When ordered Hf<sub>0.25</sub>Ti<sub>0.25</sub>Zr<sub>0.5</sub>O<sub>2</sub> (P-1, triclinic) is calculated with LDA (remark: doubtful: the cell and its end members may not have kept one structure), the energy of mixing from HfZrO4 and TiZrO4 in the P21/c structure is 8.517 meV/atom.